DFT results

Calculations on chlorine-modified amorphous InGaZnO4 (bare starting surface, 1.7 substitutions/nm², each replacing one O with 2 Cl) (simulation cell with a 1.16 nm² cross-section parallel to the surface) with r2SCAN+rVV10 (remark: from a provisional projection; one patch of a glass that a learned potential made) yield a mean ICOHP of the intact back bonds to O before the modification (surface Ga bonded to 1 Cl of the added atoms) of -5.45 eV and a mean ICOHP of the intact back bonds to O after the modification (surface Ga bonded to 1 Cl of the added atoms) of -5.76 eV.
Calculations on fluorine-modified amorphous HfO2 in which 3.3 out of 6.7 OH per nm² have been substituted by F (simulation cell with a 1.20 nm² cross-section parallel to the surface) with r2SCAN+rVV10 (remark: a rebuilt layer, which a real surface needn't reach; from a provisional projection; one patch of a glass that a learned potential made) yield a mean ICOHP of the intact back bonds to O before the modification (surface Hf bonded to 2 F of the added atoms) of -5.00 eV and a mean ICOHP of the intact back bonds to O after the modification (surface Hf bonded to 2 F of the added atoms) of -5.07 eV.